- A-lanthanum oxide, Hf(La)-Hf(La), most favourable atomic arrangement for each defect charge: HSEsol (remark: depends on the cell's size; not checked against measurements) lowest principal value of the defect elastic dipole, q = +2, Fermi energy at the valence-band maximum (expansion positive) -14.8 eV, second-largest principal value of the elastic dipole tensor P_ij at q = +2 with the Fermi level at the valence band edge (positive sign for expansion) -12.5 eV, maximum eigenvalue of the elastic dipole tensor P_ij for q = +2 and E_F = E_VBM (positive = expansive) 2.0 eV
- α-Al2O3 in R-3c, F on O's site next to Zn on Al's site, charge -1, spin 1/2, about C1 symmetry, nucleus: Al with 5 O at 1.83 to 2.00 Å, 3.27 Å from the atom with the most spin: HSE (remark: this charge is never the stable one; the sign means little, as η is near 1) ²⁷Al quadrupolar coupling constant -3.15 MHz, asymmetry parameter of the electric-field-gradient (EFG) tensor 0.98
- additional He atom in a-TiN, avg. across cells: r²SCAN (remark: not checked against measurements; a learned potential made the glass) zero-point correction to the solution energy at the most stable site (from He gas) 0.07 eV, zero-point correction to the activation energy of permeation (from He gas) 0.08 eV, ZPE correction to the diffusion activation energy 0.01 eV
- clean GaN(10-10) surface, surface N atom (bonded to 3 Ga, and to C of the adsorbate; 0.1 Å above the adsorbate-free surface's top heavy atom) beside reacted hexafluoroacetylacetone (enol) (split into C5HF6O2 (on Ga and N) and H (on N)), 1.01 nm⁻² coverage: r²SCAN+rVV10 (remark: other products may be lower) r(N-Ga) 1.98 Å, N(surface)-C(adsorbate) bond distance 1.53 Å
- (110) twin boundary in monoclinic HfO2 with Ti substituted on a Hf site, charge 0e, solute coverage 1/1.15 nm⁻²: HSE (remark: not checked against measurements; the cut leaves faces that lie above the crystal's plain ones) change in ideal work of separation per segregant atom, Rice-Wang thermodynamic model, segregant remaining at its as-fractured site (negative if embrittling) -0.34 eV
- cubic boron arsenide (BAs) in F-43m, no. 216, [100] tensile test under a steady hydrostatic tensile preload of 2 GPa, otherwise free to deform, stress and strain zeroed after preloading: r²SCAN transverse strain perpendicular to the loading direction and to [010] at 1% tensile strain -0.2 %, transverse strain perpendicular to the loading direction and to [010] at 2.5% tensile strain -0.4 %, transverse strain perpendicular to the loading direction and to [010] at 5% tensile strain -0.7 %, transverse strain perpendicular to the loading direction and to [010] at 7.5% tensile strain -0.9 %, transverse strain perpendicular to the loading direction and to [010] at 10% tensile strain -1.1 %, transverse strain perpendicular to the loading direction and to [010] at 12.5% tensile strain -1.2 %
- aqueous oxidation of the Si-Si bond of SiF-Si across the dimer of a nine-atom cage cut from Si(100) and capped with H (a cluster model of silicon) by HO2⁻, stepwise oxidative pathway, 1 M etchant, 3 added explicit waters: ωB97M-V/SMD//B3LYP-D4 (remark: this method missed its lab check; the change with temperature is unreliable; rough, as its top isn't a saddle) free energy of activation ΔG_act (80 °C, max. rise from reactants or any prior minimum) 35.7 kJ/mol, log10(k_Eyring/s⁻¹) per bond at 80 °C with 1 mol/L etchant 7.6
- interstitial F in the Cu(100) subsurface, F areal density 1.7 nm⁻², energetically preferred site between 2.15 and 4.3 Å deep: r²SCAN+rVV10 on rescaled rev-vdW-DF2 geometries (remark: the same calculation in rev-vdW-DF2 missed its lab check on pure metals) F absorption energy relative to gas-phase HF − ½ H2 (negative = exothermic) 2.75 eV